Calculations on an O vacancy near the interface of a-HfO2 on ML WS2 (z = 4.2 Å into a-HfO2 (z = 0 at interface 1), bonding neighbors: 3 Hf) with HISS (remark: one site in one model; one charge is only metastable; a lower structure may be missing; the same calculation in HSE06 missed its lab check) yield a transition level above valence band of monolayer WS2 (+2/+1) of 2.46 eV and a transition level above valence band of monolayer WS2 (+2/0) of 2.46 eV.